La₄Ba₃S₉ (space group R3) by r2SCAN+D3(BJ)-ATM -> one-third of the trace of the high-frequency dielectric tensor 4.830, mean long-wavelength refractive index 2.198, extraordinary minus ordinary refractive index 0.060
BiMgCa₂As (space group Cmc2₁) by GGA-PBEsol (remark: doubtful) -> one-third of the trace of the high-frequency dielectric tensor 11.78, orientation-averaged phonon thermal conductivity at 300 K 1.304 W m-1 K-1, average κ_L at 300 K (isotopically pure) 1.317 W m-1 K-1, mean long-wavelength refractive index 3.432
MgBe2S3 (space group Cc) by r2SCAN+D4 -> one-third of the trace of the high-frequency dielectric tensor 4.551, mean long-wavelength refractive index 2.133
Zn3SSeTe (space group Cm) by GGA-PBEsol (remark: doubtful) -> one-third of the trace of the high-frequency dielectric tensor 7.642, mean long-wavelength refractive index 2.764
GaInScYN₄ (space group Pm) by r2SCAN+D3(BJ) -> one-third of the trace of the high-frequency dielectric tensor 6.409, mean long-wavelength refractive index 2.532
K₂HSeI (space group P2₁/m) by GGA-PBEsol -> one-third of the trace of the high-frequency dielectric tensor 3.118, mean long-wavelength refractive index 1.766
InLuO₂F₂ (space group Pc) by r2SCAN+D4 -> one-third of the trace of the high-frequency dielectric tensor 3.314, mean long-wavelength refractive index 1.821
InSr₂NaI₄Br₂ (space group P1) by r2SCAN+D3(BJ)-ATM -> one-third of the trace of the high-frequency dielectric tensor 3.456, mean long-wavelength refractive index 1.859